Simulation summary

CB electrons in high-temperature clinoenstatite (MgSiO3) (C2/c, No. 15) was studied in HSE06 with spin–orbit coupling, where its Seebeck coefficient at 300 K (doping 1e+18 per cm³) equals -387 μV/K, its Seebeck coefficient at 300 K (doping 1e+19 per cm³) equals -198 μV/K and its Seebeck coefficient at 300 K (doping 1e+20 per cm³) equals -61 μV/K. CB electrons in CuScSb2S5 (Cmc2_1, No. 36) was studied in r2SCAN with spin–orbit coupling (remark: The undoped crystal's own electrons and holes change the coefficient by 10 μV/K or more up to 10¹⁸ per cm³ at 900 K, and the second set's often at heavier doping and lower temperature too. Those values hang on the gap, and on giving electrons and holes the same relaxation time. r2SCAN usually makes a gap too narrow. HSE06 gives these bands a gap of 1.53 eV), where its Seebeck coefficient at 300 K (doping 1e+18 per cm³) equals -397 μV/K, its Seebeck coefficient at 300 K (doping 1e+19 per cm³) equals -207 μV/K, its Seebeck coefficient at 300 K (doping 1e+20 per cm³) equals -72 μV/K and its Seebeck coefficient at 300 K (doping 1e+21 per cm³) equals -37 μV/K. Within r2SCAN with spin–orbit coupling, p-type transport in Ag2CuAsSe4 (I-4, No. 82) (remark: The undoped crystal's own electrons and holes change the coefficient by 10 μV/K or more up to 10¹⁹ per cm³ at 300 K, up to 10²⁰ at 600 K and up to 10²⁰ at 900 K, and the second set's often at heavier doping and lower temperature too. Those values, of which some even have their sign reversed, hang on the gap, and on giving electrons and holes the same relaxation time. r2SCAN can close a real gap. HSE06 gives these bands a gap of 0.41 eV) is found to have a Seebeck coefficient at 300 K (doping 1e+18 per cm³) of -28 μV/K, a Seebeck coefficient at 300 K (doping 1e+19 per cm³) of 133 μV/K, a Seebeck coefficient at 300 K (doping 1e+20 per cm³) of 134 μV/K and a Seebeck coefficient at 300 K (doping 1e+21 per cm³) of 58 μV/K. Within r2SCAN with spin–orbit coupling, p-type transport in silver beryllium tin selenide Ag2BeSnSe4 (I-4, No. 82) (remark: The undoped crystal's own electrons and holes change the coefficient by 10 μV/K or more up to 10¹⁸ per cm³ at 900 K, and the second set's often at heavier doping and lower temperature too. Those values hang on the gap, and on giving electrons and holes the same relaxation time. r2SCAN usually makes a gap too narrow. HSE06 gives these bands a gap of 1.39 eV) is found to have a Seebeck coefficient at 300 K (doping 1e+18 per cm³) of 511 μV/K, a Seebeck coefficient at 300 K (doping 1e+19 per cm³) of 320 μV/K, a Seebeck coefficient at 300 K (doping 1e+20 per cm³) of 169 μV/K and a Seebeck coefficient at 300 K (doping 1e+21 per cm³) of 89 μV/K.